First-principles data

trigonal Ga2 S1 Se1 (P3m1), uniaxial strain ε = +1% along [1-100] by DFT (LDA) → theoretical minimum vertical band gap 0.740 eV
In6MoO12 (R-3) by PET-OMAD-S (machine-learned potential) → C44 72.86 GPa, polycrystalline Poisson's ratio ν (Hill average) 0.319, polycrystalline longitudinal sound velocity 5.937 km s⁻¹, speed of sound (shear waves, polycrystal) 3.059 km s⁻¹, Debye temperature from elastic constants 441.5 K
1T-zirconium diselenide by rev-vdW-DF2 → cell volume per atom 25.1 Å³ per atom
monoclinic Ni-In-Sn compound Ni5In4Sn (Cm) by DFT-r2SCAN → average DOS within approximately ±0.2 eV of the Fermi level 0.639 states/eV per atom
orthorhombic Cu2 Sb3 Sn1 (Amm2), under 1.5 GPa pressure by DFT (LDA) → cell volume per atom 21.1 Å³ per atom
C14 TiCr2 by SCAN (remark: doubtful: it includes the strain energy of another functional's geometry) → formation enthalpy -0.09 eV/atom
ferroelectric orthorhombic hafnium oxide by rSCAN → electron effective mass 2.00 m0
SnS (Pnma), +2% uniaxial strain along [001] by DFT-PBE (remark: doubtful: the k-points may have missed a band edge, or a crossing of bands) → theoretical band gap E_g 0.70 eV; vs observed: unstrained SnS (orthorhombic, Pnma): band gap 1.08 eV (single crystal, 300 K, indirect, optical absorption)
bcc chromium, under 9 GPa pressure by DFT-PBEsol → average DOS within approximately ±0.2 eV of the Fermi level 0.671 states/eV per atom, average v_F 5.558 10⁵ m/s, orientationally averaged unscreened plasma frequency 7.537 eV, directionally averaged resistivity–mean free path product 5.566 10⁻¹⁶ Ω m²
Fe5CoPtNi (P4/mmm), -0.8% uniaxial strain along [010] by DFT-PBE → theoretical band gap E_g 0.00 eV
InAlAsSb (R3m), -0.5% uniaxial strain along [0001] by DFT-PBE → lowest zone-centre optic mode frequency (negative when imaginary) 45.12 cm-1
Na3YBr6 (Fm-3m), at 6 GPa by DFT-PBEsol → cell volume per atom 27.9 Å³ per atom